Calculated properties

Ti<sub>2</sub>ZnN [Cmcm]
functional: r²SCAN
450 nm reflectance: 50 %
550 nm reflectance: 53 %
633 nm reflectance: 52 %
650 nm reflectance: 53 %

MnNi<sub>2</sub> [I4<sub>1</sub>/amd]
functional: r²SCAN
remark: metallic, and in good metals electrons carry most of the heat
B/G: 2.05
longitudinal wave velocity: 5.89 km s⁻¹
shear wave velocity: 3.21 km s⁻¹
average sound velocity: 3.58 km s⁻¹
Debye temperature: 471 K
minimum phonon thermal conductivity: 1.3 W/mK

YHPo [P-6m2]
functional: r²SCAN
mean net atomic charge of Y from Bader analysis: 1.81 e
mean net atomic charge of H from Bader analysis: -0.68 e
mean net atomic charge of Po from Bader analysis: -1.13 e

Lu(SeO<sub>3</sub>)F [P2<sub>1</sub>/c]
functional: r²SCAN
mean net atomic charge of Lu from Bader analysis: 2.32 e
mean net atomic charge of Se from Bader analysis: 2.12 e
mean net atomic charge of O from Bader analysis: -1.21 e
mean net atomic charge of F from Bader analysis: -0.80 e

Mg<sub>3</sub>In<sub>4</sub>Ga [I4/mmm]
functional: r²SCAN
hyperbolic bandwidth: 0.00 eV
mean ε2 over 800–2500 nm (interband only, no Drude term): 77

Sc<sub>6</sub>GaTe<sub>3</sub>S<sub>2</sub> [C2/m]
functional: r²SCAN
L*: 66
CIELAB a* (+ red, − green): 4
CIELAB b*: 6
chroma C*: 7

C14 Laves phase NbFe<sub>2</sub>
functional: r²SCAN
wavelength of the dip in reflectivity: 390 nm
R at the reflectance dip: 51 %

NiPt8Au2 [C2/m]
functional: r²SCAN
mean net atomic charge of Ni from Bader analysis: 0.64 e
mean net atomic charge of Pt from Bader analysis: -0.08 e
mean net atomic charge of Au from Bader analysis: 0.02 e

Sc<sub>5</sub>RhAu<sub>4</sub> [P4/mmm]
functional: r²SCAN
abs. cross section per particle volume (small sphere in water, 400–700 nm): 26 μm²/μm³
abs. cross section per particle volume (small sphere in water, 700–1350 nm): 7.9 μm²/μm³

Ca<sub>4</sub>Pt<sub>2</sub>Au [R-3m]
functional: r²SCAN
hyperbolic bandwidth: 0.00 eV
mean ε2 over 800–2500 nm (interband only, no Drude term): 37

LiLaHf<sub>2</sub>N<sub>4</sub> [Cmcm]
functional: r²SCAN
mean Bader basin volume V<sub>Bader</sub> of Li: 2.4 Å³
mean Bader basin volume V<sub>Bader</sub> of La: 18.0 Å³
mean Bader basin volume V<sub>Bader</sub> of Hf: 10.7 Å³
mean Bader basin volume V<sub>Bader</sub> of N: 14.1 Å³

Mg<sub>3</sub>RuPd<sub>2</sub>Sn<sub>3</sub> [P-62m]
functional: r²SCAN
tin electric field gradient (V<sub>zz</sub>): -11.6 ×10²¹ V/m²
electric field gradient asymmetry η at the tin nucleus: 0.71

CaPtIn<sub>6</sub> [P4/mmm]
functional: r²SCAN
cell volume per atom: 25.3 Å3/atom

Rh<sub>5</sub>Pt<sub>7</sub> [C2/m]
functional: r²SCAN
free-carrier plasma frequency: 6.43 eV
r.m.s. Fermi speed: 3.98 ×10⁵ m/s
interconnect figure of merit ρλ: 5.47 ×10⁻¹⁶ Ω m²
minimum unscreened plasma frequency: 6.04 eV
largest principal value of ω<sub>p</sub>: 6.63 eV
resistivity–mean free path product along the best axis: 5.23 ×10⁻¹⁶ Ω m²

OsIBr3 [Cc]
functional: r2SCAN+rVV10
magnetization M: 0.00 Bohr magnetons per atom

RbCdFe2Br8 [C2/m]
functional: r2SCAN+U+rVV10
mean Bader basin volume V<sub>Bader</sub> of Rb: 30.1 Å³
mean Bader basin volume V<sub>Bader</sub> of Cd: 17.0 Å³
mean Bader basin volume V<sub>Bader</sub> of Fe: 13.4 Å³
mean Bader basin volume V<sub>Bader</sub> of Br: 38.1 Å³

SrCaCoN<sub>2</sub> [C2/m]
functional: r²SCAN
elastic constant C<sub>44</sub>: 25.3 GPa
elastic constant C<sub>55</sub>: 21.9 GPa
elastic constant C<sub>66</sub>: 30.3 GPa
elastic constant C<sub>15</sub>: 16.4 GPa
elastic constant C<sub>25</sub>: -11.5 GPa
elastic constant C<sub>35</sub>: 21.0 GPa

ordered Sc<sub>3</sub>In<sub>0.5</sub>Ga<sub>0.5</sub> [P4/mmm]
functional: r²SCAN
Im ε<sub>inter</sub> at ħω = 3 eV: 9.0
Im ε<sub>inter</sub> at ħω = 5 eV: 9.2

CsMgPS4 [P21/m]
functional: r2SCAN + spin-orbit coupling
magnitude of the valence-band spin splitting: 0.00 meV
k-linear spin-splitting coefficient of the valence band: 0.00 eV Å
conduction band spin-splitting energy: 0.00 meV
CB spin-splitting coefficient α: 0.00 eV Å

KEuSiS<sub>4</sub> [P2<sub>1</sub>]
functional: r²SCAN
bulk modulus B: 23 GPa

LaNi<sub>4</sub>Si<sub>4</sub> [I4/m]
functional: r²SCAN
real dielectric function ε<sub>1</sub>(633 nm): 6.7
optical dielectric constant (imaginary part, 633 nm): 26

CaSb<sub>2</sub>F<sub>12</sub> [P-1]
functional: r2SCAN+rVV10
elastic constant C<sub>11</sub>: 29.7 GPa
elastic constant C<sub>12</sub>: 8.7 GPa
elastic constant C<sub>13</sub>: 13.8 GPa
elastic constant C<sub>22</sub>: 35.4 GPa
elastic constant C<sub>23</sub>: 20.2 GPa
elastic constant C<sub>33</sub>: 38.6 GPa

RaMg2OsH8 [P42/mmc]
functional: r²SCAN
E<sub>hull</sub>: 0.0 meV per atom
cohesive energy per atom: 3.12 eV atom⁻¹
calculated density: 5.69 g/cm3
ΔE<sub>f</sub> with SOC: -0.477 eV atom⁻¹

AgCuCdSiSe<sub>4</sub> [I-4]
functional: r²SCAN
band-gap shift per unit pressure: 52.3 meV/GPa
calculated dE_g/d ln V: -3.18 eV
calculated rate of change of the minimum vertical gap with the natural logarithm of volume: -3.18 eV
bulk modulus of elasticity: 60.8 GPa